Calculated properties

| Crystal | Case | Method | Remark | Result |
|---|---|---|---|---|
| 4H-SiC(0001) surface with each topmost Si atom terminated by one H atom | etch step (*C)3Si• + Cl2(g) → (*C)3SiCl + Cl(g) (the dangling bond taking Cl from Cl2), 0.98 nm² cell | r2SCAN+rVV10 | not checked against measurements; on the hexagonally stacked one of this polytype's two terraces; without the halogen atom's spin-orbit coupling | reaction energy ΔE<sub>r</sub> (free reactants → free products) -2.28 eV; reaction energy from separated reactants to adsorbed products -2.55 eV |
| reaction Rh(EtCp)* → Rh(cyclo[C(CHCH3)CHCHCHCH])* + H* on Rh(100) | - | rev-vdW-DF2 | this method puts whole depositions too far uphill; an adsorbate's ring lies on the surface, and has nearly left its metal | reaction energy with each species adsorbed separately -0.61 eV |
| reaction Hf(cyclo[CCHCHCHCH])CpCl* → Hf(cyclo[CCHCHCHCH])Cl* + (Cp)* on Hf/N-terminated HfN(100) | - | optB88-vdW//rev-vdW-DF2 | this method puts whole depositions too far uphill | reaction energy with each species adsorbed separately 0.16 eV |
| CH<sub>3</sub>CCHC(CH<sub>3</sub>)O(ads) → CH<sub>3</sub>CCHCCH<sub>3</sub>(ads) + O(ads) on Al-terminated NiAl(100) | - | rev-vdW-DF2 | not checked against measurements | reaction energy with each species adsorbed separately -1.27 eV |
| the reaction acac* → CH3CCHC(CH3)O* + O* on Co/Si-terminated CoSi2(110) | acac: acetylacetonate | r2SCAN+rVV10//rev-vdW-DF2 | not checked against measurements | reaction energy with each species adsorbed separately -1.37 eV |
| conversion of surface-bound N<sub>2</sub>H<sub>4</sub> to surface-bound NH<sub>2</sub>NH and one H adatom on Mo(321) with acac preadsorbed at an areal density of 1.8 nm⁻² | 1.67 nm² cell, acac: acetylacetonate | rev-vdW-DF2 | not checked against measurements; the layer has a lower arrangement that the search missed | reaction energy with each species adsorbed separately -1.27 eV |
| F–H bond cleavage in HF* on Si-terminated tetragonal WSi<sub>2</sub>(112) precovered to 12.1 F per nm² | 1.24 nm² cell | r2SCAN+rVV10//rev-vdW-DF2 | not checked against measurements; the surface itself rearranges; an adsorbed state may be short-lived; the layer has a lower arrangement that the search missed; the search may have missed a lower arrangement of the layer; may include a further rebuilding of the surface | reaction energy with each species adsorbed separately -1.06 eV |
| the reaction Ir(EtCp)(cod)* + O* → Ir(cyclo[CCH2CH2CHCHCH2CH2CH])(EtCp)* + OH* on Ir(211) | cod: 1,5-cyclooctadiene | optB88-vdW//rev-vdW-DF2 | this method puts whole depositions too far uphill; an adsorbate's ring lies on the surface, and has nearly left its metal | reaction energy with each species adsorbed separately -1.12 eV |
| dimer-reconstructed Si(100)-(2×1) surface with each dimer atom capped by one Br | etch step (*Si)2(*SiBr)SiBr + F(g) → (*Si)2SiBrF + *SiBr• (F• breaking the Si-Si dimer bond), 1.18 nm² cell | r2SCAN+rVV10 | not checked against measurements; other bonds change too | E(product) − E(separated reactants) -3.22 eV |
| non-crystalline ZnSnO<sub>3</sub> | reaction Sn-O + H2 → Sn-H + H-O of one molecule with one Sn-O bond, at one 1.96 Å bond picked for a low transition state, with the attacked Sn bonded to 5 O, and the leaving O to 2 Zn and 1 Sn at angles of 104° and 124° to the bond | PBE0-D3(BJ) on r2SCAN+rVV10 geometries | the same calculation in r2SCAN+rVV10 missed its lab check on reaction energies; a learned potential made the glass; the search is unsure in glasses with a metal; reducing the cations instead may be far more favourable; the attacked bond doesn't fully break; the energy may include a settling of the glass | ΔE<sub>rxn</sub> (vs. free molecule + empty glass, negative = favourable) 0.36 eV |
| reaction HCl* → Cl* + H* on Si-terminated IrSi(011) (axes b < a < c) precovered with 5.1 OH per nm² | 1.57 nm² cell | optB88-vdW//rev-vdW-DF2 | not checked against measurements | reaction energy with each species adsorbed separately -0.64 eV |
| reaction Al(CH3)2(Cp)* → Al(CH3)2* + (Cp)* on Al-terminated D023-ZrAl3(110) | - | RPBE//rev-vdW-DF2 | this method puts whole depositions too far uphill | reaction energy with each species adsorbed separately -0.45 eV |
| reaction Ru(dmbd)(CO)3* → Ru(dmbd)(CO)2* + CO* on Ru(10-15) | dmbd: 2,3-dimethylbutadiene | RPBE//rev-vdW-DF2 | this method puts whole depositions too far uphill; a bond is so stretched that an adsorbate may be little more than its pieces | reaction energy with each species adsorbed separately -1.01 eV |
| C<sub>2</sub>H<sub>5</sub>* → C<sub>2</sub>H<sub>4</sub>* + H* on θ-CuAl<sub>2</sub>(101) (Al/Cu-terminated) | - | RPBE//rev-vdW-DF2 | not checked against measurements | reaction energy with each species adsorbed separately 0.85 eV |
| non-crystalline Hf<sub>2</sub>Si<sub>2</sub>O<sub>5</sub>N<sub>2</sub> | reaction Si-O + H2 → Si-H + H-O of one molecule with one Si-O bond, at one 1.64 Å bond picked for a low transition state, with the attacked Si bonded to 3 O and 1 N, and the leaving O to 1 Si and 2 Hf at angles of 90° and 138° to the bond | r2SCAN+rVV10 | this method missed its lab check on reaction energies; a learned potential made the glass; other bonds change too; the search is unsure in glasses with a metal; the attacked bond doesn't fully break | ΔE<sub>rxn</sub> (vs. free molecule + empty glass, negative = favourable) 0.98 eV |
| otherwise clean (110)-oriented GaSb surface | reaction C(CH3)3* → H* + CH2C(CH3)2(g) (β-hydride elimination; the group's β H atom goes to a surface Sb atom that is bonded to its site) at two bonded surface atoms (Ga-C(CH3)3 and bare Sb), 1.58 nm² cell | RPBE//r2SCAN+rVV10 | not checked against measurements | reaction energy to the separated products 0.45 eV; E<sub>rxn</sub>, adsorbed final state, no desorption 1.25 eV; energy needed to release the adsorbed product into the gas phase -0.79 eV |
| formation of HiPr-amd* and HCOO* from iPr-amd* and HCOOH* on the Co(0001) facet | HiPr-amd: N,N'-diisopropylacetamidine, iPr-amd: N,N'-diisopropylacetamidinate | RPBE//rev-vdW-DF2 | not checked against measurements | reaction energy with each species adsorbed separately -0.05 eV |
| reaction Si3H8* → SiH3SiH2* + SiH3* on Ni/Si-terminated NiSi(111) precovered with 1.9 Me-amd per nm² | 1.54 nm² cell, Me-amd: N,N'-dimethylacetamidinate | RPBE//rev-vdW-DF2 | not checked against measurements; the layer rearranges into a higher form than its reference, and a lower one may exist; an adsorbed state may be short-lived; it may split as it lands; the search may have missed a lower arrangement of the layer | reaction energy with each species adsorbed separately -1.89 eV |
| clean InN(000-1) 2x2, In adatom model | reaction HCl(g) → Cl* + H* (dissociative adsorption; Cl goes to the In adatom and H to the N rest atom) at an adatom and the nearest rest atom (bare In and bare N), 1.30 nm² cell | r2SCAN+rVV10 | not checked against measurements | energy of the product relative to the separated reactants -3.80 eV |
| otherwise H-covered Ge(110) | reaction CH3* + H* → CH4(g) (recombinative desorption) at two top atoms that face each other across a trough (Ge-CH3 and Sn-H), 1.36 nm² cell | rev-vdW-DF2//r2SCAN+rVV10 | not checked against measurements | reaction energy to the separated products 0.48 eV; E<sub>rxn</sub>, adsorbed final state, no desorption 0.37 eV; energy needed to release the adsorbed product into the gas phase 0.11 eV |
| cyclo[CH<sub>2</sub>CH<sub>2</sub>CHCHCH<sub>2</sub>CHCHCH]* → cyclo[CH<sub>2</sub>CH<sub>2</sub>CHCHCHCHCHCH]* + H* on the Al/Cu-terminated η2-CuAl(001) surface (axes b < c < a) | - | r2SCAN+rVV10//rev-vdW-DF2 | not checked against measurements | reaction energy with each species adsorbed separately -0.09 eV |
| a-Si:H with 10 at.% H (H<sub>12</sub>Si<sub>108</sub> model) | reaction Si-H + H2S → Si-SH + H2 of one molecule with one Si-H bond, at one 1.49 Å bond picked as typical, with the attacked Si bonded to 2 H and 2 Si, and the leaving H to 1 Si | PBE0-D3(BJ) on r2SCAN+rVV10 geometries | the same calculation in r2SCAN+rVV10 missed its lab check on reaction energies; a learned potential made the glass; some cells of the glass have a lower form | ΔE<sub>r</sub> (free gas + empty glass → reacted glass + free gaseous byproduct, < 0 if favorable) -0.63 eV |
| non-crystalline Ta<sub>2</sub>O<sub>5</sub> | reaction Ta-O + HCl → Ta-Cl + H-O of one molecule with one Ta-O bond, at one 1.89 Å bond picked for a low transition state, with the attacked Ta bonded to 5 O, and the leaving O to 2 Ta at an angle of 160° to the bond | r2SCAN on r2SCAN+rVV10 geometries | the same calculation in r2SCAN+rVV10 missed its lab check on reaction energies; a learned potential made the glass; the search is unsure in glasses with a metal; the attacked bond doesn't fully break | ΔE<sub>rxn</sub> (vs. free molecule + empty glass, negative = favourable) 0.39 eV |
| the reaction Ta(CH3O)4N* → Ta(CH3O)3N* + CH3O* on N-terminated ε-TaN(10-11) | - | rev-vdW-DF2 | this method puts whole depositions too far uphill | reaction energy with each species adsorbed separately -1.19 eV |